Computed values

r²SCAN run on GaN (space group No. 186), indium at a substitutional gallium site at the extrinsic stacking fault on the (0001) plane, defect charge of 0 (remark: not checked against measurements) finished: segregation energy at the site closest to the fault plane (negative = bound) = 0.010 eV, minimum segregation energy among sites near the fault, negative if attractive = -0.002 eV, change in fault energy per 1% of sites, estimated for a dilute random solid solution = 1.1 mJ/m²
r2SCAN (VASP) run on Ru (space group No. 225), Mo_Ru at the (111) intrinsic stacking fault (remark: not checked against measurements) finished: segregation energy at the site closest to the fault plane (negative = bound) = -0.012 eV, minimum segregation energy among sites near the fault, negative if attractive = -0.013 eV
r2SCAN (VASP) run on SiC (space group No. 216), Al_C at the (111) intrinsic stacking fault, defect charge of -1 (remark: not checked against measurements; uncertain by about 0.01 eV from the potential step across the fault) finished: dopant segregation energy at the site closest to the fault plane, taken from the side of the polar fault with the lower dopant energy, negative values meaning segregation is favored = 0.128 eV, dopant segregation energy at the most favorable site near the fault, taken from the side of the polar fault with the lower dopant energy, negative values meaning segregation is favored = 0.000 eV
PBEsol on r2SCAN geometries run on Cu (space group Fm-3m), P on Cu's site at the extrinsic stacking fault on (111) (remark: not checked against measurements) finished: segregation energy at the site closest to the fault plane (negative = bound) = -0.137 eV
rev-vdW-DF2 run on Ag in place of one Si atom in the top plane of the Co/Si-terminated CoSi(100) surface (remark: this method missed its lab check on pure metals) finished: E_segr from a like site at 4.4 Å depth to this site (negative if exothermic) = -1.19 eV